Calculated properties

With HSE06, we obtain for Nb₂In₅(100) [P4/mbm, tetragonal] (film 10.0 angstroms in thickness) (remark: doubtful: it includes the strain energy of another functional's geometry) a surface formation energy of 1.4 J/m².